Calculated properties

At the r2SCAN level, Hf4Nb3WC6 (P1) shows a theoretical E_gap of 0.0 eV. According to HSE06, a neutral magnesium vacancy (next to 3 Ge, 1 Ir, 4 Mg and 3 Pd) in Mg4IrPdGe2 (P-6m2) (vs. pure elements, 32 atoms/cell) (remark: doubtful: it includes the strain energy of another functional's geometry) has a formation energy E_f of 0.8 eV. According to LC-ωPBE, neutral antisite zinc on the tellurium sublattice in ordered Cd0.25Zn0.75Se0.75Te0.25 (R3m) (simulation box of 32 atoms) (remark: doubtful) has a theoretical largest spacing between adjacent energy levels near the Fermi level of 5.170 eV. At the LDA level, Sc6IrAg5 (Immm) shows a D(E) averaged from about 0.4 eV below to about 0.4 eV above EF of 0.859 states/eV per atom. At the PBEsol level, a neutral Rh-on-La antisite in CaLaRh2 (P4/mmm) (32-atom cell, from the pure elements) shows a formation energy E_f of 2.8 eV. According to PET-OMat-S (machine-learned potential), VRu3 (Pm-3m) has a polycrystalline shear modulus in the Voigt-Reuss-Hill approximation of 121.4 GPa, a VRH Young's modulus of 315.0 GPa, an elastic tensor component C11 of 356.6 GPa, an elastic tensor component C12 of 210.6 GPa, an elastic tensor component C44 of 170.6 GPa and a Poisson's ratio (Voigt–Reuss–Hill average) of 0.297. At the TM level, platinum at the niobium position in cubic double perovskite strontium aluminum niobate (substituted fraction x = 1/4) (remark: doubtful: it includes the strain energy of another functional's geometry) shows a substitution energy of 9.3 eV. According to optB88-vdW, a (11-20)-oriented surface of Mg2InN (R-3m) (film thickness 8.0 Å) (remark: doubtful: it includes the strain energy of another functional's geometry) has an E_surf of 1.2 J m⁻². According to vdW-DF-cx, TaTi2SiC4 (P3m1) has a D(E) averaged from about 0.4 eV below to about 0.4 eV above EF of 0.249 states/eV per atom. At the PBE0@PBE level, a sheet of Bi2Sb2STe5 (Cm) (2 layers) shows an electron affinity (EA) of 4.1 eV. According to PBEsol, the (110) surface of WRhPt (I4mm) (5.8 Å film) has an E_surf of 3.0 J m⁻². According to SevenNet-0 (machine-learned potential), Ti9In2GaN3 (P-3m1) has a polycrystalline shear modulus in the Voigt-Reuss-Hill approximation of 59.36 GPa, a VRH Young's modulus of 157.6 GPa, a maximum zone-centre vibrational frequency of the computational cell of 431.5 1/cm, a ΔH_mix relative to Ti3InN (Pm-3m) and Ti3GaN (Pm-3m) of 4.681 meV per atom, a Poisson's ratio (Voigt–Reuss–Hill average) of 0.327 and a vL (polycrystal) of 6.266 km/s. At the PET-MAD-S 1.6 (machine-learned potential) level, AuCu5 (Cmmm) shows a V/N of 13 Å³/atom. At the HISS level, a (001)-oriented surface of KAuS3 (C2/c) (film thickness 6.9 Å) shows a theoretical E_gap of 3.4 eV. According to optPBE-vdW, a (11-20)-oriented surface of indium bismuthide (P-6m2) (film thickness 8.6 Å) (remark: doubtful) has a D(E) averaged from about 0.2 eV below to about 0.2 eV above EF of 0.547 states/eV per atom. According to PBEsol, a slab model of the (101) surface of BaPt4Al4 (ca. 8 Å thick, in the ordered crystal's own setting) has a work function Φ of 4.3 eV.